Simulation summary

Within transition-state theory on rev-vdW-DF2//r2SCAN+rVV10 (no better than guessing on published processes), the initial uptake of tricarbonyl(trimethylenemethane)ruthenium after the inhibitor acetic acid (100 Pa; a layer with a one-molecule gap in each cell wherever it stays) on wurtzite CoO(0001) with 5.7 bridging OH per nm² (a model of cobalt's native oxide) versus amorphous SiO2 with 4.1 OH per nm² (precursor pressure of 10 Pa) (remark: this method missed its lab check on sticking probabilities; first steps on ideal surfaces, not a film's selectivity; one patch of a glass that a learned potential made; the limits are for a further step that takes 1 s or no time; the reference surface relaxed to a lower form; the slab has a lower form; this approach missed its lab check on selectivity; this method nearly closes the oxide's gap; uptake on oxidised Co may be too high) is found to have a lower limit of the base-10 logarithm of the rate of uptake on oxidised Co relative to that on SiO₂ at 150 °C of -2.9 and an upper limit of log10 of the uptake rate on oxidised Co over that on SiO₂ at 150 °C of -1.4.
the gas-phase dissociation CH2(SiMe3)2⁺ → (CH3)3SiCH2Si(CH2)(CH3)2 + H⁺ (parent molecule: bis(trimethylsilyl)methane) was studied in ωB97M-V//ωB97X-D3(BJ) (remark: not checked against measurements), where its dissociation energy at 0 K equals 9.02 eV.
An O atom (bonded to 2 In and 1 Zn at 1.95 to 2.19 Å) in reduced-density amorphous InGaZnO₄ (ρ = 5.24 g cm⁻³) (pristine, quenched model 1) was studied in r2SCAN (remark: such values missed their lab check; a learned potential made the glass), where its ¹⁷O C_Q equals 4.80 MHz and its asymmetry parameter η of the electric field gradient tensor equals 0.39.
Within ωB97M-V//ωB97X-D3(BJ), the gas-phase dissociation SnF4(PMe3)⁻ → SnF4⁻ + PMe3 (remark: not checked against measurements) is found to have a dissociation energy at 0 K of 0.23 eV.